Calculated properties

crystal  theory  zero-spin state above the triplet [eV]
NV⁻ in diamond at (−1.8, −1.8, −1.8)% strain, 1.4% ¹³C  r²SCAN with broken-symmetry determinants  0.30
3C-SiC:NV⁻ (cap Sn/Ge/Ge, strain ε = (+1.6%, +0.4%, 0%))  r²SCAN energies of spin-polarised determinants  0.13